Calculated properties

[r²SCAN] Ir transport along the (101̄2)/[12̄10] symmetric tilt grain boundary in hexagonal close-packed Ru (remark: this method missed its lab check): energy of substitutional Ir relative to the lowest-energy Ir configuration there = 0.00 eV, energy of the Ir–vacancy complex on Ru sites above the most stable Ir configuration there = 1.48 eV
[PBEsol] bulk diffusion of Ir in Rh (remark: the same calculation in r2SCAN missed its lab check): energy of substitutional Ir relative to the lowest-energy Ir configuration there = 0.00 eV, energy of the Ir–vacancy complex on Rh sites above the most stable Ir configuration there = 2.02 eV